Task: estimate the r2SCAN result for Mg on Al's site at the I1 stacking fault on (0001) in AlN in P63mc (charge -1) (remark: not checked against measurements).
Answer: dopant segregation energy at the site closest to the fault plane, taken from the side of the polar fault with the lower dopant energy, negative values meaning segregation is favored 0.205 eV and dopant segregation energy at the most favorable site near the fault, taken from the side of the polar fault with the lower dopant energy, negative values meaning segregation is favored 0.004 eV